Computed values

SevenNet-0 (machine-learned potential) predicts that a neutral O vacancy (next to 2 Al and 1 Sn) in SnAl2O5 (No. 63) (48-atom host supercell, chemical potentials taken from the elemental phases) has a formation energy E_f of 3.8 eV.